Calculated properties

According to DFT (r2SCAN), the Ga$_\text{Si}$ defect in C$_4$SiTaZr$_2$ in P3m1, No. 156 (site fraction 1/4) has a substitution energy of -0.02 eV.
At the r²SCAN+D3(BJ)-ATM level, a (110)-oriented GeS$_4$Sc$_5$ surface in I4/m, No. 87 (11.7 Å thick) shows a surface energy of 1.12 J/m2.
According to DFT-PBEsol, Ni$_5$Pt$_4$ in I4/mmm, No. 139 has a net moment of 0.51 μB/atom.
At the DFT (r2SCAN) level, a (010)-oriented BeCdSe$_2$ surface in Pmc2$_1$, No. 26 (20.9 Å thick) shows a calculated band gap of 2.18 eV.
According to DFT (r2SCAN), a (010)-oriented Cd$_2$HgS$_2$Se surface in Imm2, No. 44 (4.2 Å thick) has a calculated smallest direct gap of 1.896 eV.
At the DFT (r2SCAN) level, a (010)-oriented As$_3$Ga$_5$PSb surface in Imm2, No. 44 (8.1 Å thick) shows an ionization energy of 4.91 eV.
According to SCAN, the (110) surface of Ga2PBi in I-42d (8.3 Å film) has an ionization energy of 4.77 eV.
According to DFT (r2SCAN), a (010)-oriented CCrMoSi$_2$Y$_2$ surface in Cm, No. 8 (7.4 Å thick) has a work function of 3.82 eV.